First-principles data

Au₂Zr [I4/mmm], (100)-oriented surface, thickness t = 8.9 Å by HISS → N(E) within ~0.2 eV of EF 0.396 states/eV per atom
CdLi₂SiS₄ [I-4] by MS-PBEl → harmonic mean of the directional hole effective masses 1.665 m₀
δ-TiH₂ [Fm-3m] by DFT-r2SCAN → average Fermi velocity 1.972 10⁵ m/s
NbTaSi [Fmmm], point defect Mo_{Ta}, site fraction 1/12 by rMS-RPBEl → N(E) within ~0.4 eV of EF 0.648 states/eV per atom
A15 IrNb₃, point defect As_{Ir}, site fraction 1/8 by DFT-r2SCAN → lattice constant a 5.146 angstrom, avg. dopant–NN distance (12 neighbors) 2.857 angstrom, lattice volume change on a per-atom basis -0.264 %
Al₂PdMn [P4/mmm], point defect Al_{Mn}⁰, 32-atom cell, chemical potentials of the pure elements by AM05 (remark: doubtful: it includes the strain energy of another functional's geometry) → defect formation enthalpy ΔHf 0.37 eV
GeI₂ [P6₃mc], freestanding sheet, layer number N = 1 by rVV10 → harmonic mean of the directional hole effective masses 0.886 m₀
Sn₆GaIn₈ [R-3], (0001)-oriented surface, thickness t = 12.7 Å by DFT (LDA) → electron work function 4.03 eV
ordered BeZn₀.₅Cd₀.₅S₀.₅Te₁.₅ [C2] by HLE16 → harmonic mean of the directional hole effective masses 0.447 m₀
Hf₂Ge [P-62m], point defect Vac_{Hf}⁰ (11-fold site), supercell size: 27 atoms, chemical potential limit: Ge-rich by DFT-HSE06 (remark: doubtful: it includes the strain energy of another functional's geometry) → defect formation enthalpy ΔHf 2.92 eV
In₄CuAg [Fmmm] by vdW-DF → N(E) within ~0.4 eV of EF 0.361 states/eV per atom
AlSb [P4₂/mnm], (100)-oriented surface, thickness t = 15.0 Å by DFT-HSE06 → ionisation energy 5.47 eV [experiment: AlSb (F-43m): ionisation energy = 5.2 eV]